Calculated properties

formula & symmetry & case & method & remark & specific surface energy [J/m²] \\
\hline
MnP-type FeAs & Pnma & (001) surface & r2SCAN & - & 1.26 \\
hexagonal GaCr2NbC2 & No. 194 & (10-12) facet & r2SCAN & - & 2.10 \\
hexagonal Hg3BiSe4I & No. 186 & (0001) facet & r2SCAN & - & 0.10 \\
trigonal V2TiN3 & No. 164 & (01-11) facet & r2SCAN & - & 2.06 \\
tetragonal MnAcNdLaPO3Te & No. 129 & (001) facet & r2SCAN & - & 0.74 \\
cubic Fe4LiN4 & No. 215 & (111) facet & r2SCAN & - & 0.75 \\
tetragonal IrMn3 & No. 139 & (112) facet & r2SCAN & - & 2.05 \\
CaPb2SnPo2Te2 & Pmmm & (120) surface & r2SCAN+rVV10 & - & 0.44 \\
tetragonal BaClF5 & No. 140 & (101) facet & r2SCAN & - & 0.16 \\
WCoB & Pnma & (001) surface, no spin & r2SCAN & - & 3.81 \\
rhombohedral TaAg4Sb3O12 & No. 160 & (10-17) facet & r2SCAN & may be polar & 1.18 \\
calcite-type SrCO3 & - & (10-11) facet & r2SCAN & perhaps lowered by a distortion & 0.38 \\
orthorhombic NiCrGdSmSi4 & No. 59 & (012) facet & r2SCAN & - & 1.60 \\
orthorhombic ZnMg2Te3 & No. 36 & (100) facet & r2SCAN & - & 0.30 \\
monoclinic GaTlSe2 & No. 9 & (111) facet & r2SCAN+rVV10 & - & 0.39 \\
tetragonal AlNb3 & No. 86 & (111) facet & r2SCAN & - & 2.10 \\
tetragonal Pd3Ni2 & No. 139 & (107) facet & r2SCAN & - & 1.60 \\
orthorhombic Mn3Th2LaC6 & No. 38 & (100) facet & r2SCAN & - & 1.65 \\
cubic Ca4LiB3N6 & No. 229 & (321) facet & r2SCAN & may be polar & 1.36 \\
tetragonal AgMn3AsTe2 & No. 129 & (001) facet & r2SCAN+rVV10 & - & 0.15 \\
TaNb7Mn16Sn8 & Fm-3m & (100) surface & r2SCAN & - & 1.49 \\
orthorhombic CoFeB & No. 69 & (131) facet & PBEsol & - & 3.02 \\
orthorhombic Sn3InSb & No. 74 & (112) facet & r2SCAN+rVV10 & - & 0.64 \\
rutile NiO2 & - & (310) facet & r2SCAN & perhaps lowered by a distortion & 1.00 \\